Formula; Space group; System; Theory; Remark; Result
Cd₃Hg₃S₂Te₄; Pm; substitutional Se impurity at the Te site (site 2 of 4), substitution level 1/8; DFT-LDA; -; calculated gap between the highest occupied and lowest unoccupied levels 0.000 eV
anti-ReO3 copper nitride; -; substitutional W impurity at the Cu site, substitution level 1/24; HSE; doubtful: the moment doesn't fit the electron count, so bands are partly filled on this k-mesh; "calculated gap between the highest occupied and lowest unoccupied levels 0.000 eV; total magnetization of the cell 1.5 μ_B; largest local spin magnetic moment μ_spin 1.166 μ_B"
Ga₆Al₂P₇Sb; P1; substitutional Mg impurity at the Al site (next to 2 P and 2 Sb), substitution level 1/4; GGA-PBEsol; -; calculated gap between the highest occupied and lowest unoccupied levels 0.000 eV
RbLiCl₂; Cmcm; neutral Cl-on-Li antisite defect, 48-atom supercell; GW (G0W0 from r2SCAN); -; calculated gap between the highest occupied and lowest unoccupied levels 5.437 eV
Ga₈As₅Sb₃; Pmm2; neutral As-on-Ga antisite defect (site 1 of 6), 32-atom supercell; B3LYP; -; calculated gap between the highest occupied and lowest unoccupied levels 0.000 eV
CsScHgF₆; P312; neutral Cs interstitial, 27-atom supercell; GGA-PBEsol; -; calculated gap between the highest occupied and lowest unoccupied levels 0.154 eV
Ge₅Si₇; P4̄m2; neutral Si vacancy (site 3 of 4), 48-atom supercell; GGA-PBEsol; -; calculated gap between the highest occupied and lowest unoccupied levels 0.000 eV
Nb6CS7; P1; close pair; r2SCAN+D3(BJ); -; calculated gap between the highest occupied and lowest unoccupied levels 0.000 eV